tetragonal Li6Eu2P5 in I4/mmm; r2SCAN meta-GGA; interband imaginary permittivity ε″ at 3 eV: 7.8; interband imaginary permittivity ε″ at 5 eV: 8.4
orthorhombic MgSc2Se3 in Immm; r2SCAN meta-GGA; Sc 3d partial density of states at the Fermi level per eV per Sc atom: 1.28; Se 4p partial density of states at the Fermi level per eV per Se atom: 0.055
triclinic C15H13F2NO4 in P-1; r2SCAN+rVV10; hull distance: 268 meV/atom; atomisation energy per atom: 5.05 eV atom⁻¹; ρ: 1.62 g/cc
triclinic C9H11ClFNPd in P-1; r2SCAN+rVV10; average QTAIM charge of N: -1.01 e; average QTAIM charge of H: 0.06 e; average QTAIM charge of Pd: 0.55 e; average QTAIM charge of C: 0.12 e; average QTAIM charge of Cl: -0.55 e; average QTAIM charge of F: -0.70 e
cubic Mn2PtZn in F-43m; r2SCAN meta-GGA; E_form: -0.4 eV atom⁻¹
BaMg3Au in P21/m; r2SCAN meta-GGA; L*: 86; a*: 1; b* (CIELAB color): 1; chroma (C*ab): 2
CeCrZrO6 in P42nm; r2SCAN+U; m(Ce): 0.05 μ_B; m(Cr): 1.77 μ_B
tetragonal Ni2CuZn in I4/mmm; r2SCAN meta-GGA; bare intraband plasma frequency ħω_p: 6.04 eV; lowest principal unscreened plasma frequency: 5.66 eV; ħω of the lowest plasmon: 10.94 eV; −ε1/ε2 at 633 nm: 0.35; solar absorptance of an opaque sample: 36 %; daylight transmission at 10 nm thickness: 27 %